## TbCuBe (Imma)
r2SCAN results
remark: 4f levels left out
calculated band gap: 0.00 eV

## LiMnF3 (R3c)
PBE results
calculated band gap: 2.89 eV

## Li2HfN2 (P-3m1)
HSE06 results
calculated band gap: 2.95 eV

## LuBiO4 (I-4m2)
HSE06 results
calculated band gap: 2.51 eV